First-principles data

crystal; space group; system; method; remark; result
entrance-channel complex of the gas-phase Sc(NH2)Cl2 + NH3 → Sc(NH2)2Cl + HCl protolysis; -; S = 0; PW6B95-D3(BJ)//ωB97X-D3(BJ); not checked against measurements; H(298 K) − ΣH(free reactants, 298 K) -128.5 kJ mol⁻¹
unmodified GaN (10-10) surface; -; ordered monolayer of the alcohol C8H18O (R-OH → RO* + H*, R = octyl, H* on a surface anion), 2.43 molecules per square nanometre, with 2 in the computational cell; rev-vdW-DF2; not checked against measurements; "ΔE_rxn per molecule (vs uncoated surface + gas, negative if favourable) -2.93 eV; ΔE_rxn per unit area (vs uncoated surface + gas, negative if exothermic) -7.1 eV/nm²"
amorphous In-Ga-Zn oxide (In:Ga:Zn = 5:1:3); -; "O atom (bonded to 1 Ga and 2 Zn; 2.87 Å from the defect) at interstitial H (charge -1; as a hydroxyl; nearest metals Zn at 2.5 Å, Zn at 2.8 Å, In at 2.8 Å, In at 2.8 Å and Zn at 2.8 Å)"; HSE06 on r2SCAN geometries; "such values missed their lab check; a learned potential made the glass; it may ionize in a larger cell; metals trap two of the electrons, and in HSE06 such forms are almost never as stable as charge +1; includes a lasting rearrangement of the glass"; oxygen-17 quadrupolar coupling C_Q 4.84 MHz
diamond cubic Si; -; sulfur-sulfur pair (S_Si–S_Si), N↑ − N↓ equivalent to 0 μB at q = +2 and 1 μB at q = +1; HISS; such barriers missed their lab check, and real ones can be far lower; nonradiative electron capture barrier in the Marcus approximation, charge state +2 before capture 1.33 eV
amorphous Ga-Zn oxide (Ga:Zn = 1:1); -; "O atom (bonded to 1 Ga and 2 Zn; 3.72 Å from the defect) at interstitial H (charge -1; as H on metal; nearest metals Ga at 1.5 Å, Zn at 2.1 Å, Ga at 2.7 Å, Zn at 2.9 Å and Ga at 3.1 Å)"; r²SCAN; "not checked against measurements; a learned potential made the glass; usually not the lowest form at this charge; without the cell's charged background, about 0.2 eV higher per unit of positive charge; with the core hole its sign may differ"; "initial-state O 1s core-level shift (CLS) from the mean O binding energy in the defect-free film -0.64 eV; ΔE_B(O 1s, initial state) with respect to the same site in the defect-free cell -0.11 eV"
MoP; P-6m2; Au on Mo's site, rich limits set by the pure elements or spontaneous vacancies, ignoring other compounds; RPBE on r2SCAN geometries; not checked against measurements; "defect formation energy of dissolved Au, Mo-rich chemical potentials, bulk Au reference 3.46 eV; defect formation energy of dissolved Au, P-rich chemical potentials, bulk Au reference 2.21 eV"
subsurface interstitial Si under the Al/Ru-terminated RuAl(110) surface; -; 1.3 Si atoms/nm², most stable site 2.15 to 4.3 Å deep; rev-vdW-DF2; metastable, as a structure with a displaced host atom lies over 1 eV lower; "smallest of the three silicon vibration frequencies in the rigid-lattice approximation 252 cm-1; intermediate frequency among the three frozen-host vibrational modes of the silicon atom 416 cm-1; highest of three vibrational eigenfrequencies with only the Si atom free to move 552 cm-1"
otherwise H-terminated 4H-SiC(11-20); -; reaction SiCl2(g) + CH3* → CH2(SiHCl2)* (insertion in a surface bond) at a surface Si atom, an adjacent C capped with H, A_cell = 1.07 nm²; HSE06-D3(BJ)//r2SCAN+rVV10 with a ωB97M-V cluster correction; not checked against measurements; "ΔE_ads of the pre-reaction complex (negative when bound) -0.70 eV; E(product) − E(separated reactants) -1.82 eV"